Computed values

HSE06 run on hexagonal Mg₂Ni₃As [P6₃/mmc, hexagonal], (101̄0)-oriented surface, 12.9 Å slab finished: calculated VBM–CBM gap = 0.00 eV
HSE06 run on InGa4P4Sb [Imm2], (100) surface, 7.9 Å film finished: calculated VBM–CBM gap = 1.80 eV
rev-vdW-DF2 run on tetragonal LaPdCuSn₂ [P4/nmm, tetragonal] finished: calculated VBM–CBM gap = 0.00 eV
r2SCAN run on monoclinic FePt₃Ga [C2/c, monoclinic], (100)-oriented surface, 8.7 Å slab finished: calculated VBM–CBM gap = 0.00 eV
HSE12s run on tetragonal KTlCl₄ [I4₁/a, tetragonal], (001)-oriented surface, 7.5 Å slab finished: calculated VBM–CBM gap = 4.33 eV
HSE06 run on monoclinic AlNbO₄, (110)-oriented surface, 7.2 Å slab finished: calculated VBM–CBM gap = 5.41 eV
r2SCAN+D3(BJ)-ATM run on rhombohedral K₂Na₂HgAs₂ [R3̄m, rhombohedral] finished: calculated VBM–CBM gap = 1.09 eV
PBEsol run on tetragonal Ti₃TaIn₂ [P4/mmm, tetragonal], (110)-oriented surface, 7.0 Å slab finished: calculated VBM–CBM gap = 0.00 eV